According to DFT-r2SCAN, the complex formed by a substitutional O impurity at the N site and a substitutional C impurity at the B site (O_N–C_B) in zinc-blende BN (charge -1, Cs symmetry, atom: the defect's C, with 2 N and 1 B as neighbours) has a single-atom (Einstein) wavenumber (stiffest axis, with all other atoms held) of 1062 cm-1, a single-atom (Einstein) wavenumber (middle axis, with all other atoms held) of 1026 cm-1 and a single-atom (Einstein) wavenumber (softest axis, with all other atoms held) of 658 cm-1. At the DFT-r2SCAN level, the complex formed by an interstitial H atom and a substitutional C impurity at the N site (Hᵢ–C_N) in wurtzite AlN (space group P6₃mc) (charge +4, C1 symmetry, atom: the defect's C, with 1 H, 2 N and 2 Al as neighbours) (remark: the structure may be metastable in r2SCAN) shows a single-atom (Einstein) wavenumber (stiffest axis, with all other atoms held) of 1105 cm-1, a single-atom (Einstein) wavenumber (middle axis, with all other atoms held) of 800 cm-1 and a single-atom (Einstein) wavenumber (softest axis, with all other atoms held) of 528 cm-1. At the DFT-r2SCAN level, C on Al's site next to C on Al's site in alpha-Al2O3 (space group R-3c) (charge -2, Ci symmetry, atom: the other of the defect's two C, with 1 C and 2 O as neighbours) shows a single-atom (Einstein) wavenumber (stiffest axis, with all other atoms held) of 1503 cm-1, a single-atom (Einstein) wavenumber (middle axis, with all other atoms held) of 1135 cm-1 and a single-atom (Einstein) wavenumber (softest axis, with all other atoms held) of 522 cm-1. According to DFT-r2SCAN, the complex formed by a substitutional La impurity at the Hf site and a substitutional C impurity at the O site (La_Hf–C_O) in ordered Hf₀.₅Zr₀.₅O₂ (space group Pc) (polar orthorhombic phase, Hf and Zr in alternate (001) planes, charge -1, at a 4-fold site of O, C1 symmetry, atom: the defect's C, with 1 O, 2 Zr, 1 Hf and 1 La as neighbours) has a single-atom (Einstein) wavenumber (stiffest axis, with all other atoms held) of 823 cm-1, a single-atom (Einstein) wavenumber (middle axis, with all other atoms held) of 599 cm-1 and a single-atom (Einstein) wavenumber (softest axis, with all other atoms held) of 507 cm-1. At the DFT-r2SCAN level, the complex formed by an interstitial H atom and a vacant O site (Hᵢ–Vac_O) in bixbyite Sc₂O₃ (charge -1, C1 symmetry, atom: the defect's H, with 3 Sc and 2 O as neighbours) shows a single-atom (Einstein) wavenumber (stiffest axis, with all other atoms held) of 1508 cm-1, a single-atom (Einstein) wavenumber (middle axis, with all other atoms held) of 1000 cm-1 and a single-atom (Einstein) wavenumber (softest axis, with all other atoms held) of 686 cm-1. According to HSE06 at r2SCAN's lattice, the complex formed by a substitutional Cl impurity at the C site and a substitutional As impurity at the Si site (Cl_C–As_Si) in 4H-SiC (4H polytype, charge -1, C1 but nearly Cs symmetry, atom: the defect's Cl, with 3 Si as neighbours) has a single-atom (Einstein) wavenumber (stiffest axis, with all other atoms held) of 329 cm-1. According to HSE06 at r2SCAN's lattice, the complex formed by a vacant Zr site and a substitutional Cl impurity at the O site (Vac_Zr–Cl_O) in monoclinic ZrO₂ (space group P2₁/c) (charge -1, at a 3-fold site of O, C1 symmetry, atom: the defect's Cl, with 1 O and 2 Zr as neighbours) has a single-atom (Einstein) wavenumber (stiffest axis, with all other atoms held) of 469 cm-1. At the DFT-r2SCAN level, the complex formed by a Mg substitutional and a B substitutional (Mg_C–B_C) in diamond (C) (charge 0, Cs but nearly C3v symmetry, atom: the defect's B, with 3 C and 1 Mg as neighbours) shows a single-atom (Einstein) wavenumber (stiffest axis, with all other atoms held) of 1036 cm-1, a single-atom (Einstein) wavenumber (middle axis, with all other atoms held) of 1014 cm-1 and a single-atom (Einstein) wavenumber (softest axis, with all other atoms held) of 913 cm-1. According to DFT-r2SCAN, N on O's site in HfO2 (space group Pca21) (charge +1, at a 3-fold site of O, C1 symmetry, atom: the defect's N, with 1 O and 4 Hf as neighbours) has a single-atom (Einstein) wavenumber (stiffest axis, with all other atoms held) of 686 cm-1, a single-atom (Einstein) wavenumber (middle axis, with all other atoms held) of 549 cm-1 and a single-atom (Einstein) wavenumber (softest axis, with all other atoms held) of 433 cm-1. At the DFT-r2SCAN level, the complex formed by an interstitial Be atom and a substitutional As impurity at the N site (Beᵢ–As_N) in wurtzite GaN (space group P6₃mc) (charge +2, Cs symmetry, atom: the defect's Be, with 3 N and 6 Ga as neighbours) shows a single-atom (Einstein) wavenumber (stiffest axis, with all other atoms held) of 683 cm-1, a single-atom (Einstein) wavenumber (middle axis, with all other atoms held) of 664 cm-1 and a single-atom (Einstein) wavenumber (softest axis, with all other atoms held) of 438 cm-1. According to DFT-r2SCAN, the complex formed by an interstitial H atom and a substitutional N impurity at the P site (Hᵢ–N_P) in zinc-blende GaP (charge 0, C3v symmetry, atom: the defect's N, with 1 H and 3 Ga as neighbours) has a single-atom (Einstein) wavenumber (stiffest axis, with all other atoms held) of 829 cm-1, a single-atom (Einstein) wavenumber (middle axis, with all other atoms held) of 499 cm-1 and a single-atom (Einstein) wavenumber (softest axis, with all other atoms held) of 498 cm-1. At the DFT-r2SCAN level, the complex formed by a substitutional S impurity at the O site and a substitutional Ag impurity at the Zn site (S_O–Ag_Zn) in wurtzite ZnO (space group P6₃mc) (charge 0, nearly C3v symmetry, atom: the defect's S, with 3 Zn and 1 Ag as neighbours) shows a single-atom (Einstein) wavenumber (stiffest axis, with all other atoms held) of 328 cm-1, a single-atom (Einstein) wavenumber (middle axis, with all other atoms held) of 317 cm-1 and a single-atom (Einstein) wavenumber (softest axis, with all other atoms held) of 316 cm-1.